Compound & Case & Theory & Remark & ¹⁷O isotropic hyperfine coupling constant [MHz] & A_dip(¹⁷O) (A∥ = A_iso + 2A_dip) [MHz] & Quadrupolar coupling constant χ of oxygen-17 [MHz] & net unpaired spin inside the atomic Voronoi polyhedron [electrons] \\
\hline
rutile (titanium(IV) oxide) & substitutional Fe impurity at the Ti site, charge +1, spin 3/2, about C2v symmetry, nucleus: O with 1 Fe at 1.77 Å and 2 Ti at 2.11 Å, 1.77 Å from the atom with the most spin & PBEsol on HSE06 geometries & this charge is never the stable one; the ground state is unsure & -2.69 & 7.17 & -6.17 & 0.161 \\